Calculated properties

[r2SCAN+rVV10] Ga(NEt2)3 adsorbed on α-cristobalite SiO2(101) with 4.9 single silanols per nm², coverage 0.61 per nm², intact (remark: at best metastable, as a reacted form is lower in r2SCAN+rVV10): deformation energy of the surface = 0.40 eV, deformation energy of the adsorbate = 0.29 eV, interaction energy of the deformed adsorbate and surface = -2.04 eV, nonlocal dispersion term of the adsorption energy = -0.67 eV
[r2SCAN+rVV10] AlMe2(OiPr) adsorbed on Si(110), with one H on each top Si atom, coverage 0.80 per nm², intact: deformation energy of the surface = 0.01 eV, deformation energy of the adsorbate = 0.07 eV, interaction energy of the deformed adsorbate and surface = -0.61 eV, nonlocal dispersion term of the adsorption energy = -0.36 eV